Computed values

r2SCAN run on tetragonal NiCu4Au2 (I4/mmm), 197Au Mössbauer spectrum finished: quadrupole splitting (Au) = 2.12 mm/s, field gradient Vzz (Au) = 19.4 ×10²¹ V/m², field gradient's asymmetry (Au) = 0.42